Computed values

When monoclinic NaSr2Si2PN6(100) surface (space group P21/c) is calculated with r2SCAN, the surface energy γ is 0.31 J/m^2.
We ran r2SCAN on FeSi-type RhSn(210) surface and found that its surface energy γ is 1.18 J/m^2.
We ran r2SCAN on monoclinic Mg2V2O7(110) surface (space group C2/m) and found that its surface energy γ is 0.68 J/m^2.
When orthorhombic La6Cu5Sb8(101) surface (space group P2221) is calculated with r2SCAN, the surface energy γ is 0.95 J/m^2.